Simulation summary

[r²SCAN on HSE06 geometries] monoclinic indium gallium zinc oxide InGaZnO4 (P2/m), zinc-site vacancy, Ga/Zn order: rows, net charge: +1, spin: 1/2, symmetry: ~C1 (remark: the state is in doubt): net spin on all the Ga atoms = 0.00 electrons, net spin on all the In atoms = 0.01 electrons, net spin on all the O atoms = 0.98 electrons, net spin on all the Zn atoms = 0.02 electrons
[PBEsol on HSE06 geometries] wurtzite GaN, germanium-on-nitrogen substitution, charge q = +1, electron spin 1, symmetry ≈ C_3v: net spin on all the Ga atoms = 0.45 electrons, net spin on all the Ge atoms = 0.72 electrons, net spin on all the N atoms = 0.84 electrons
[HSE] β-Ga2O3 (C2/m), gallium-site vacancy, q = 0, S = 1/2, 4-fold coordinated Ga site with a mean O–Ga distance of 1.84 Å, approximate C1 symmetry (remark: this charge is never the stable one): net spin on all the Ga atoms = 0.00 electrons, net spin on all the O atoms = 1.00 electrons